Q: What does r²SCAN+rVV10 give for the band of the twist of SiH2 bonded to Cl and Si (one mode per cell) at the reacting site after the step SiH2Cl2(g) → SiH2Cl* + Cl* (at the two atoms of one dimer (bare Si and bare Si)) on otherwise H-terminated Si(001)-2×1 (2.4 nm² per periodic cell) (remark: the product may have lower forms)?
A: The harmonic wavenumber is 693 cm-1 and the harmonic wavenumber with D in place of H is 499 cm-1.